[rev-vdW-DF2] CN/Ni(111), A = 0.85 nm² (remark: not checked against measurements; the surface itself rearranges): mean formation energy per adsorbate (5.9 per nm², against CH4(g), NH3(g) and H2(g)) = 2.29 eV, mean formation energy per adsorbate (7.1 per nm², against CH4(g), NH3(g) and H2(g)) = 2.38 eV
[r2SCAN+rVV10//rev-vdW-DF2] adlayer of MoCp on Mo(111), A = 1.2 nm² (remark: not checked against measurements): mean formation energy per adsorbate (0.8 per nm², against Mo(s), CH4(g) and H2(g)) = 3.80 eV, mean formation energy per adsorbate (1.7 per nm², against Mo(s), CH4(g) and H2(g)) = 3.89 eV, mean formation energy per adsorbate (2.5 per nm², against Mo(s), CH4(g) and H2(g)) = 4.04 eV, mean formation energy per adsorbate (3.3 per nm², against Mo(s), CH4(g) and H2(g)) = 4.06 eV
[rev-vdW-DF2] Co/CoAl(110) adlayer system with atomic Co on the mixed Al/Co termination, A = 0.91 nm² (remark: not checked against measurements; lies above a mixture of thinner and denser layers in rev-vdW-DF2): mean formation energy per adsorbate (4.4 per nm², against Co(s)) = 0.86 eV, mean formation energy per adsorbate (8.8 per nm², against Co(s)) = 0.62 eV, mean formation energy per adsorbate (11.0 per nm², against Co(s)) = 0.57 eV, mean formation energy per adsorbate (13.2 per nm², against Co(s)) = 0.48 eV, mean formation energy per adsorbate (15.4 per nm², against Co(s)) = 0.39 eV
[RPBE//rev-vdW-DF2] an adlayer of atomic N on Si/Ti-terminated C54-TiSi2(131) (axes a < b < c), 1.11 nm² cell (remark: not checked against measurements): mean formation energy per adsorbate (0.9 per nm², against N2(g)) = -1.19 eV, mean formation energy per adsorbate (3.6 per nm², against N2(g)) = -0.99 eV
[optB88-vdW//rev-vdW-DF2] Al(CH₃)/Ru(101̄5), A = 1.35 nm² (remark: not checked against measurements; a forced packing, past saturation): mean formation energy per adsorbate (12.6 per nm², against Al(s), CH4(g) and H2(g)) = -0.76 eV
[r2SCAN+rVV10//rev-vdW-DF2] Al(CH₃) adlayer on the Al-terminated θ-CuAl₂(001) surface, A = 1.46 nm² (remark: not checked against measurements; the surface itself rearranges): mean formation energy per adsorbate (5.5 per nm², against Al(s), CH4(g) and H2(g)) = 0.15 eV, mean formation energy per adsorbate (6.8 per nm², against Al(s), CH4(g) and H2(g)) = 0.17 eV, mean formation energy per adsorbate (8.2 per nm², against Al(s), CH4(g) and H2(g)) = 0.25 eV, mean formation energy per adsorbate (8.9 per nm², against Al(s), CH4(g) and H2(g)) = 0.34 eV
[r2SCAN+rVV10//rev-vdW-DF2] CN adsorbate layer on the N termination of ε-TaN(101̄1), A = 1.12 nm² (remark: not checked against measurements): mean formation energy per adsorbate (0.9 per nm², against CH4(g), NH3(g) and H2(g)) = 1.01 eV, mean formation energy per adsorbate (1.8 per nm², against CH4(g), NH3(g) and H2(g)) = 1.02 eV, mean formation energy per adsorbate (3.6 per nm², against CH4(g), NH3(g) and H2(g)) = 1.20 eV, mean formation energy per adsorbate (4.5 per nm², against CH4(g), NH3(g) and H2(g)) = 1.54 eV, mean formation energy per adsorbate (5.4 per nm², against CH4(g), NH3(g) and H2(g)) = 1.75 eV, mean formation energy per adsorbate (7.1 per nm², against CH4(g), NH3(g) and H2(g)) = 2.18 eV
[optB88-vdW//rev-vdW-DF2] an adlayer of acac on Ir(211), 1.82 nm² cell, acac: acetylacetonate (remark: not checked against measurements; lies above a mixture of thinner and denser layers in rev-vdW-DF2): mean formation energy per adsorbate (3.3 per nm², against CH4(g), H2O(g) and H2(g)) = 3.99 eV
[rev-vdW-DF2] an adlayer of SiH on Mo/Si-terminated tetragonal MoSi2(110), 1.25 nm² cell (remark: not checked against measurements): mean formation energy per adsorbate (0.8 per nm², against SiH4(g) and H2(g)) = -0.74 eV, mean formation energy per adsorbate (2.4 per nm², against SiH4(g) and H2(g)) = -0.62 eV, mean formation energy per adsorbate (5.6 per nm², against SiH4(g) and H2(g)) = -0.64 eV, mean formation energy per adsorbate (8.0 per nm², against SiH4(g) and H2(g)) = -0.62 eV, mean formation energy per adsorbate (12.0 per nm², against SiH4(g) and H2(g)) = -0.54 eV, mean formation energy per adsorbate (12.8 per nm², against SiH4(g) and H2(g)) = -0.44 eV
[rev-vdW-DF2] an adlayer of Cp on Si-terminated Mo5Si3(110), 1.01 nm² cell (remark: not checked against measurements): mean formation energy per adsorbate (1.0 per nm², against CH4(g) and H2(g)) = 5.19 eV, mean formation energy per adsorbate (2.0 per nm², against CH4(g) and H2(g)) = 5.21 eV, mean formation energy per adsorbate (3.0 per nm², against CH4(g) and H2(g)) = 5.29 eV, mean formation energy per adsorbate (4.0 per nm², against CH4(g) and H2(g)) = 5.43 eV, mean formation energy per adsorbate (5.0 per nm², against CH4(g) and H2(g)) = 5.71 eV
[optB88-vdW//rev-vdW-DF2] layer of adsorbed Cl atoms on Si-terminated ZrSi₂(021) (c < a < b setting), A = 0.92 nm² (remark: not checked against measurements; the surface itself rearranges; at best metastable in rev-vdW-DF2; may be far too high, as forms that rebuild the surface were set aside): mean formation energy per adsorbate (12.0 per nm², against Cl2(g)) = -1.83 eV
[r2SCAN+rVV10//rev-vdW-DF2] atomic F adlayer on Pt(111), A = 1.29 nm²: mean formation energy per adsorbate (14.8 per nm², against F2(g)) = -1.93 eV, mean formation energy per adsorbate (17.1 per nm², against F2(g)) = -1.66 eV, mean formation energy per adsorbate (17.9 per nm², against F2(g)) = -1.57 eV